At the rev-vdW-DF2//r2SCAN+rVV10 level, the removal of one surface atom as Ta(g) on O/Ta(110) with 4.3 O atoms nm⁻² adsorbed on the originally clean surface (0.92 nm² cell) (remark: not checked against measurements; an upper bound) shows a lowest-energy removal cost among the sites examined, any ligands taken off the surface of 9.02 eV.
At the RPBE//r2SCAN+rVV10 level, the removal of one surface atom as GeF(g) on half-OH, half-H terminated Ge(100)-(2×1) surface (one of each per dimer, every OH on the same side of the row) with F in place of 0.8 OH per nm² (1.28 nm² cell) (remark: not checked against measurements; an upper bound) shows a lowest-energy removal cost among the sites examined, any ligands taken off the surface of 3.66 eV.
At the rev-vdW-DF2//r2SCAN+rVV10 level, the removal of one surface atom as CO2(g) on initially bare 4H-SiC(11-20) after adsorption of 29.8 O per nm² (1.07 nm² cell) (remark: not checked against measurements; a rebuilt layer, which a real surface needn't reach; an upper bound) shows a lowest-energy removal cost among the sites examined, any ligands taken off the surface of -0.16 eV.
At the r2SCAN+rVV10 level, the removal of one surface atom as IrO3(g) on O/Ir(100) with 6.8 O atoms nm⁻² adsorbed on the originally clean surface (1.18 nm² cell) (remark: not checked against measurements; an upper bound) shows a lowest-energy removal cost among the sites examined, any ligands taken off the surface of 7.33 eV.
According to rev-vdW-DF2//r2SCAN+rVV10, the removal of one surface atom as Al(g) on S/Al(100) with 6.3 S atoms nm⁻² adsorbed on the originally clean surface (1.27 nm² cell) (remark: not checked against measurements; a rebuilt layer, which a real surface needn't reach; an upper bound) has a lowest-energy removal cost among the sites examined, any ligands taken off the surface of 3.88 eV.
At the rev-vdW-DF2//r2SCAN+rVV10 level, the removal of one surface atom as SiF3(g) on F adsorbed on clean Si(111)-2×2 (adatom and rest-atom structure), 11.7 atoms/nm² (1.53 nm² cell) (remark: not checked against measurements; a rebuilt layer, which a real surface needn't reach; an upper bound) shows a lowest-energy removal cost among the sites examined, any ligands taken off the surface of 3.07 eV.
At the HSE06//r2SCAN+rVV10 level, the removal of one surface atom as H2O(g) on structurally rearranged OH-functionalized amorphous InGaZnO4 that has adsorbed 5.2 HCl molecules per square nanometer (1.16 nm² cell) (remark: not checked against measurements; a rebuilt layer, which a real surface needn't reach; an upper bound; one patch of a glass that a learned potential made) shows a lowest-energy removal cost among the sites examined, any ligands taken off the surface of 0.76 eV.
At the RPBE//r2SCAN+rVV10 level, the removal of one surface atom as AuF(g) on F/Au(100) with 11.9 F atoms nm⁻² adsorbed on the originally clean surface (1.34 nm² cell) (remark: not checked against measurements; a rebuilt layer, which a real surface needn't reach; an upper bound) shows a lowest-energy removal cost among the sites examined, any ligands taken off the surface of 0.93 eV.